- amorphous SiO₂ with a surface OH density of 4.1 nm⁻², gain peak (mostly the C-H stretch of CH3 bonded to N) in the infrared difference spectrum (after less before, reacting groups only, field normal to the surface, 20 cm-1 line width) of the step O-H* + SiMe2(NMe2)2 → O-SiMe(NMe2)2* + CH4, 1.5 nm² surface cell: r2SCAN+rVV10 (remark: such values missed their lab check in r2SCAN+rVV10; one small patch, and a learned potential made the glass; the product may have lower forms) harmonic wavenumber 3042 cm-1
- Si(100)-(2×1):H with one H bonded to each Si of every dimer, band of the rock of CH3 bonded to C (mixed with the rock of CH2 bonded to two C; rock of CH2 bonded to C and Si; the 3rd highest in wavenumber of 3 such; one mode per cell) at the reacting site after the step Si-H* + Si(nPr)Cl3 → Si-Si(nPr)Cl2* + HCl, 1.2 nm² surface cell: rev-vdW-DF2 (remark: the product may have lower forms) harmonic wavenumber 781 cm-1